Simulation summary

With LC-ωPBE, we obtain for monoclinic Be<sub>2</sub>Zn<sub>5</sub>Hg<sub>3</sub>Te<sub>10</sub> (space group No. 6) (remark: doubtful: it includes the strain energy of another functional's geometry) an energy of mixing from BeZn4Te5 and BeHg4Te5 in the R3m structure of 2.157 meV/atom. Calculations on monoclinic BeZn<sub>2</sub>Hg<sub>2</sub>Te<sub>5</sub> (space group No. 6) with HSE06 (remark: doubtful: it includes the strain energy of another functional's geometry) yield an energy of mixing from BeZn4Te5 and BeHg4Te5 in the R3m structure of 4.236 meV/atom.